- GaAuMg2S4 (I-42m): HSE06 hybrid DFT volume 22 A^3/atom
- BiRbFr2H5F (I4mm): DFT (PBEsol) volume 23 A^3/atom